WReMoS3Se3, sheet | LDA (remark: doubtful: it includes the strain energy of another functional's geometry) | E_mix (reference: WMo2S3Se3 and WRe2S3Se3 sheets of the same type) 23.11 meV/atom